Calculated properties

crystal & symmetry & system & functional & remark & result & measured \\
\hline
InAlSe2 & I4/mcm & (100) surface, 8.1 Å film & MACE-MPA-0 (machine-learned potential) & - & γ$_{surf}$ 0.07 J m-2 & - \\
8H-ZnS & #186 & Nb$_{Zn}$ (site 2 of 4), 1 of 24 replaced & HSE06 hybrid DFT & doubtful: the moment doesn't fit the electron count, so bands are partly filled on this k-mesh & calculated largest gap near E$_F$ 1.266 eV; calculated HOMO-LUMO gap 0.000 eV; total spin moment per cell 1.5 Bohr magnetons; largest local magnetic moment (spin contribution) 1.023 Bohr magnetons & undoped ZnS (8H, P63mc): band gap 3.83 eV \\
La$_2$Cu$_3$Ga & #69 & Pd$_{Cu}$ (site 2 of 2), with 16.7% palladium & vdW-DF2 & - & DOS within ~0.4 eV of E$_F$ 0.804 states/eV per atom & - \\
CuAs2Se & P3m1 & Li substituting for Cu, 1 in 9 & r²SCAN+D3(BJ) & - & DOS within ~0.4 eV of E$_F$ 0.433 states/eV per atom & - \\